Simulation summary

Ba2YFeO5 (P21/c, monoclinic) was studied in r²SCAN+U, where its net magnetic moment μ equals 0.0 Bohr magnetons per atom.